Computed values

Calculations on Er on Pb's site in tetragonal PbTiO3 (P4mm) with DD-RSH-CAM (remark: a further charge may be stable; this method missed its lab check) yield a most positive stable charge state of 1 e and a lowest stable defect charge state of 0.00 e. With LAK on r2SCAN geometries, we obtain for an O atom (bonded to 2 In and 1 Ga; 3.96 Å from the defect) at an O vacancy with one H 2.2 Å away (charge -1; as H on metal; the missing O was bonded to 2 Ga and 1 Zn; the metals nearest to the vacant site are Ga at 1.6 Å, Ga at 1.6 Å, Zn at 2.1 Å, Ga at 3.2 Å and Zn at 3.4 Å) in amorphous InGaZnO$_4$ cooled from the melt at 3 K/ps (remark: such values missed their lab check; a learned potential made the glass; metals trap two of the electrons, and in HSE06 such forms are almost never as stable as charge +1) an oxygen-17 quadrupolar coupling C_Q of 5.33 MHz. With optB88-vdW//rev-vdW-DF2, we obtain for the reaction MoO2(acac)2* → MoO2(CH3C(O)CC(CH3)O)(acac)* + H* on Mo(110) precovered with 14.3 Zn per nm² (1.75 nm² cell, acac: acetylacetonate) (remark: the same calculation in rev-vdW-DF2 missed its lab check on clean surfaces' barriers; it binds differently on the clean surface) a change in apparent activation energy relative to the clean surface, both measured from the gas phase of 5.44 eV. With RPBE//rev-vdW-DF2, we obtain for the reaction Ti(N(CH3)2)3(Cp)* → Ti(N(CH3)2)2(Cp)* + N(CH3)2* on Si/Ti-terminated C54-TiSi2(131) (axes a < b < c) (remark: this method puts whole depositions too far uphill; an adsorbate's ring lies on the surface, and has nearly left its metal) a reaction energy relative to isolated adsorbed species, without coadsorbate interactions of -2.00 eV. Calculations on rock-salt MgO with 1 Zr on Mg sites and 1 Mg vacancy in a 16-formula-unit supercell (most favorable arrangement found, cell and ions relaxed, space group I4/mmm, referred to pseudo-cubic axes a ≤ b ≤ c) with PBEsol (remark: the same calculation in PBEsol on the r2SCAN+rVV10 structure missed its lab check) yield an optical dielectric constant along the a axis of 3.35, a bb component of the electronic dielectric tensor of 3.35 and an optical permittivity ε$_∞$ along c of 3.34. With HSE06 on r2SCAN geometries, we obtain for an O atom (bonded to 4 In at 2.13 to 2.37 Å) in amorphous InZnO_x (In/Zn = 5/1) (defect-free, melt-quenched sample 7) (remark: such values missed their lab check; a learned potential made the glass) an oxygen-17 quadrupolar coupling C_Q of 2.11 MHz. With HISS, we obtain for As$_{\mathrm{Si}}$–Cl$_{\mathrm{C}}$ in 4H-carborundum (hexagonal-site C plus hexagonal-site Si, spin moment 1 μB at q = +1, 0 μB at q = 0) (remark: depends on the cell's size) a mass-weighted displacement ΔQ between charge states +1 and 0 of 1.02 amu^½ Å and a maximum atomic displacement between charge states +1 and 0 of 0.13 Å. Calculations on the point defect Cr$_{\mathrm{Zn}}$ in wurtzite zinc(II) oxide (charge state +1, 3 unpaired electrons, free-carrier scattering neglected, defect concentration 1 × 10²⁰ cm⁻³, directionally averaged) with PBEsol (partly with r2SCAN force constants) + T-matrix and Boltzmann transport (remark: the same calculation in r2SCAN missed its lab check on dopants that give free carriers; the defect's scattering is probably a little low; leaves out scattering by the defect's spin or reorientation; the force constants are rough; sensitive to a small gap between the defect's levels) yield a lattice thermal conductivity κ$_L$ at 300 K including only the force-constant perturbation of the defect of 28.9 W/m·K. With HSE06 + transition-state theory with r2SCAN prefactors, we obtain for interstitial O in amorphous In-Zn oxide (In:Zn = 1:5) (mean over sites) (remark: a learned potential made the glass; not checked against measurements; it may sooner change its charge at most sites; a lower hop is often missed) a log10 Γ for the lowest-barrier hop of the O–O bond onto a different pair of O, Γ in s⁻¹, q = 0, 100 °C of -5.4, a log10 Γ for the lowest-barrier hop of the O–O bond onto a different pair of O, Γ in s⁻¹, q = 0, 250 °C of -0.1 and a log10 Γ for the lowest-barrier hop of the O–O bond onto a different pair of O, Γ in s⁻¹, q = 0, 400 °C of 2.9. With PBEsol ΔSCF on r2SCAN+rVV10 geometries, we obtain for a C atom (bonded to 3 H and N; one of 4 alike) of intact adsorbed SiMe2(NMe2)2 on bare (111)-oriented iridium surface (surface coverage 0.98 nm⁻²) (remark: not checked against measurements) a work-function-corrected C 1s BE shift (adsorbate-free surface Φ added) relative to C bonded to 3 H and N in gas-phase Me2Si(NMe2)2 of 0.06 eV. With optB86b-vdW on r2SCAN geometries, we obtain for vacancy-mediated Pd diffusion in cubic rhodium aluminide (RhAl) (#221) (Al-site substitutional–vacancy pair, vacancy also on the Al site) (remark: the same calculation in r2SCAN missed its lab check; may not be converged with the cell's size; an upper bound) an E$_a$ for diffusion at constant c$_v$ of 3.04 eV. Calculations on the etch step (*NH)SiF(CH3)2 + H2O(g) → *NH2 + SiF(CH3)2(OH)(g) (H2O breaking the last Si-N back bond) on hydroxylated α-cristobalite SiO$_2$(101) (4.9 OH/nm², single silanols) (1.63 nm² surface cell) with RPBE//r2SCAN+rVV10 (remark: r2SCAN+rVV10 missed its lab check on barriers) yield an E(TS) − E(adsorbed reactants) of 1.24 eV, a ΔE$_{TS}$ vs. isolated reactants of 1.04 eV and a reverse barrier height measured from the adsorbed product state of 1.48 eV.